DFT results

Ti2AlN (P63/mmc), +2% uniaxial strain along [1-100], other dimensions held by hybrid DFT (HSE06) → N(E) within ~0.2 eV of E_F 0.360 states/eV per atom, energy difference ΔE with respect to the unstrained lattice 5.537 meV/atom, longitudinal stress in uniaxial tension (+) or compression (−) 6.726 GPa
Sc3RuAg2 (P4/mmm), -1% uniaxial strain along [001] by DFT (r2SCAN) → N(E) within ~0.2 eV of E_F 0.580 states/eV per atom, energy difference ΔE with respect to the unstrained lattice 0.636 meV/atom, longitudinal stress in uniaxial tension (+) or compression (−) -0.954 GPa